Calculated properties

* the reaction HCOOH* → HCO* + OH* on Rh(211) precovered with 1.7 (EtCp) per nm², 1.78 nm² cell: harmonic transition-state theory on optB88-vdW//rev-vdW-DF2 (remark: the same calculation in rev-vdW-DF2 missed its lab check on clean surfaces' barriers) log10 of the rate constant of the forward reaction in s⁻¹ at 200 °C 6.4, log10 of the rate constant of the forward reaction in s⁻¹ at 300 °C 7.4, log10 of the rate constant of the forward reaction in s⁻¹ at 400 °C 8.1, log10(k$_{rev}$/s⁻¹) at 300 °C, per site at unit coverages 2.2
* reaction Zr(C2H4)Cp2Cl* → ZrCp2Cl* + C2H4* on Al-terminated D023-ZrAl3(110): harmonic transition-state theory on optB88-vdW//rev-vdW-DF2 (remark: the same calculation in rev-vdW-DF2 missed its lab check on barriers; a lower path, on which other bonds change too, may exist; the barrier may be far too high, as the path may not begin at the reactant's lowest pose) log10 of the rate constant of the forward reaction in s⁻¹ at 200 °C 6.0, log10 of the rate constant of the forward reaction in s⁻¹ at 300 °C 7.1, log10 of the rate constant of the forward reaction in s⁻¹ at 400 °C 7.9, log10(k$_{rev}$/s⁻¹) at 300 °C, per site at unit coverages 2.0
* reaction Ru(Me-amd)2(CO)2* → Ru(Me-amd)2(CO)* + CO* on Ru(0001) precovered with 5.0 O per nm², 1.59 nm² cell, Me-amd: N,N'-dimethylacetamidinate: harmonic transition-state theory on optB88-vdW//rev-vdW-DF2 (remark: the same calculation in rev-vdW-DF2 missed its lab check on clean surfaces' barriers; may be too fast, as any rise to the separated fragments isn't counted) log10 of the rate constant of the forward reaction in s⁻¹ at 200 °C 8.4, log10 of the rate constant of the forward reaction in s⁻¹ at 300 °C 9.2, log10 of the rate constant of the forward reaction in s⁻¹ at 400 °C 9.8, log10(s$_r$) at 300 °C, with s$_r$ the reactive sticking coefficient without blocking by the layer 0.0
* the reaction SiHCl3* → SiCl3* + H* on Si-terminated PtSi(011) (axes b < a < c) precovered with 3.8 CH3 per nm², 1.58 nm² cell: harmonic transition-state theory on r2SCAN+rVV10//rev-vdW-DF2 (remark: the same calculation in rev-vdW-DF2 missed its lab check on clean surfaces' barriers; may be too fast, as any rise to the separated fragments isn't counted) log10 of the rate constant of the forward reaction in s⁻¹ at 200 °C 10.2, log10 of the rate constant of the forward reaction in s⁻¹ at 300 °C 10.5, log10 of the rate constant of the forward reaction in s⁻¹ at 400 °C 10.7, log10(s$_r$) at 300 °C, with s$_r$ the reactive sticking coefficient without blocking by the layer -1.3
* cyclo[CCHCH$_2$CHCCHCH$_2$CH](ads) + O(ads) → cyclo[CCCH$_2$CHCCHCH$_2$CH](ads) + OH(ads) on Pt(111): harmonic transition-state theory on rev-vdW-DF2 (remark: this method missed its lab check on barriers) log₁₀(k$_1$/s⁻¹), forward step, per site with θ = 1 for each adsorbed reactant, T = 200 °C -0.8, log₁₀(k$_1$/s⁻¹), forward step, per site with θ = 1 for each adsorbed reactant, T = 300 °C 1.7, log₁₀(k$_1$/s⁻¹), forward step, per site with θ = 1 for each adsorbed reactant, T = 400 °C 3.5, log10(k$_{rev}$/s⁻¹) at 300 °C, per site at unit coverages 3.2
* HCl dissociation (HCl* → Cl* + H*) on Al/Co-terminated CoAl(110) carrying 7.7 preadsorbed Cl per square nanometre, surface cell area 0.91 nm²: harmonic transition-state theory on RPBE//rev-vdW-DF2 (remark: the saddle is mainly another motion than the bond's breaking; the reactant is unbound in this method, so this means little) log10 of the rate constant of the forward reaction in s⁻¹ at 200 °C 6.0, log10 of the rate constant of the forward reaction in s⁻¹ at 300 °C 7.0, log10 of the rate constant of the forward reaction in s⁻¹ at 400 °C 7.8
* reaction AlH2(dmap)* → AlH2* + dmap* on Al/Cu-terminated θ-CuAl2(101), dmap: 1-dimethylamino-2-propoxide: harmonic transition-state theory on optB88-vdW//rev-vdW-DF2 (remark: the same calculation in rev-vdW-DF2 missed its lab check on barriers; a bond is so stretched that an adsorbate may be little more than its pieces; the barrier may be far too high, as the path may not begin at the reactant's lowest pose; DFT didn't follow the whole path) log10 of the rate constant of the forward reaction in s⁻¹ at 200 °C 3.4, log10 of the rate constant of the forward reaction in s⁻¹ at 300 °C 5.1, log10 of the rate constant of the forward reaction in s⁻¹ at 400 °C 6.3
* MoO$_2$Br$_2$(ads) → MoOBr$_2$(ads) + O(ads) on MoSi$_2$(112) (tetragonal, Si termination, Br precoverage 6.5 nm⁻²), surface cell area 1.24 nm²: harmonic transition-state theory on RPBE//rev-vdW-DF2 (remark: the surface itself rearranges; it may split as it lands; the layer has a lower arrangement that the search missed; the saddle has no imaginary mode on a rigid slab; may be too fast, as any rise to the separated fragments isn't counted; the reactant is unbound in this method, so this means little) log10 of the rate constant of the forward reaction in s⁻¹ at 200 °C 2.0, log10 of the rate constant of the forward reaction in s⁻¹ at 300 °C 3.9, log10 of the rate constant of the forward reaction in s⁻¹ at 400 °C 5.2